At the r2SCAN-D4//ωB97X-D3(BJ) level, the gas-phase dissociative ionization e⁻ + IrCp(CO)(OH2) → IrCp(OH2) + CO⁺ + 2 e⁻ (remark: not checked against measurements; a ground state's spin is unsure) shows a thermodynamic threshold (T = 0 K) of 16.98 eV.

According to ωB97M-V//ωB97X-D3(BJ), the gas-phase dissociative electron attachment e⁻ + SiMe(NC4H8) → SiMe + NC4H8⁻ (ligand: pyrrolidino) (remark: not checked against measurements) has a thermodynamic threshold (T = 0 K) of 3.53 eV.

According to ωB97M-V//ωB97X-D3(BJ), the gas-phase dissociative ionization e⁻ + BH2(NEtMe) → BH(NEtMe)⁺ + H + 2 e⁻ (remark: not checked against measurements) has a thermodynamic threshold (T = 0 K) of 10.65 eV.

At the B2GP-PLYP-D3(BJ)//ωB97X-D3(BJ) level, electron-impact cracking of SF₂Br gas to SFBr⁺ + F + 2e⁻ (remark: not checked against measurements) shows a thermodynamic threshold (T = 0 K) of 11.47 eV.

At the ωB97M-V//ωB97X-D3(BJ) level, the reaction AlBr₃(C₂H₄)(g) + e⁻ → AlBr₂(C₂H₄)(g) + Br⁻(g) (remark: not checked against measurements) shows a thermodynamic threshold (T = 0 K) of 0.42 eV.

At the CCSD(T)//ωB97X-D3(BJ) level, the reaction SnCl₂I₂(g) + e⁻ → SnCl₂I(g) + I⁻(g) (remark: not checked against measurements) shows a thermodynamic threshold (T = 0 K) of -0.58 eV.

At the CCSD(T)//ωB97X-D3(BJ) level, the gas-phase dissociative ionization e⁻ + AlMe2(GeH3) → AlMe(GeH3)⁺ + CH3 + 2 e⁻ (remark: not checked against measurements) shows a thermodynamic threshold (T = 0 K) of 9.70 eV.

At the PBE0-D3(BJ)//ωB97X-D3(BJ) level, ion-pair production in the gas phase (e + TaF₅(NH₃) → TaF₄(NH₃)⁺ + F⁻ + e) (remark: not checked against measurements) shows a thermodynamic threshold (T = 0 K) of 9.37 eV.

According to PBE0-D3(BJ)//ωB97X-D3(BJ), the gas-phase dissociative electron attachment e⁻ + AlH2(OEt) → AlH(OEt) + H⁻ (remark: not checked against measurements) has a thermodynamic threshold (T = 0 K) of 2.79 eV.

According to r2SCAN-D4//ωB97X-D3(BJ), the appearance of I⁺ from gaseous RhI₄ under electron impact (co-products: RhI₃ + 2 e⁻) (remark: not checked against measurements; includes a large, rough spin-orbit shift; a ground state's spin is unsure) has a thermodynamic threshold (T = 0 K) of 12.18 eV.

At the CCSD(T)//ωB97X-D3(BJ) level, the gas-phase dissociative ionization e⁻ + C2F3Br → CF2CBr⁺ + F + 2 e⁻ (parent molecule: bromotrifluoroethylene) (remark: a ground state's spin is unsure) shows a thermodynamic threshold (T = 0 K) of 14.22 eV.

At the r2SCAN-D4//ωB97X-D3(BJ) level, the gas-phase dissociative ionization e⁻ + GaMe(OMe) → GaMe + OCH3⁺ (rearranged) + 2 e⁻ (remark: not checked against measurements) shows a thermodynamic threshold (T = 0 K) of 9.80 eV.

According to PBE0-D3(BJ)//ωB97X-D3(BJ), the gas-phase dissociative electron attachment e⁻ + BuPO3H2 → CH3CH2CH2CH2PO2OH + H⁻ (parent molecule: butylphosphonic acid) (remark: not checked against measurements) has a thermodynamic threshold (T = 0 K) of 4.01 eV.

According to PBE0-D3(BJ)//ωB97X-D3(BJ), the gas-phase dissociative ionization e⁻ + Sb(SiH3)2 → Sb(SiH3) + SiH3⁺ + 2 e⁻ (remark: not checked against measurements) has a thermodynamic threshold (T = 0 K) of 10.59 eV.

According to r2SCAN-D4//ωB97X-D3(BJ), the gas-phase dissociative ionization e⁻ + TiCp(OH)2 → Ti(OH)2 + Cp⁺ + 2 e⁻ (remark: not checked against measurements) has a thermodynamic threshold (T = 0 K) of 12.20 eV.

According to PBE0-D3(BJ)//ωB97X-D3(BJ), the gas-phase dissociative electron attachment e⁻ + OsOF3 → OsF3⁻ + O (remark: not checked against measurements) has a thermodynamic threshold (T = 0 K) of 2.71 eV.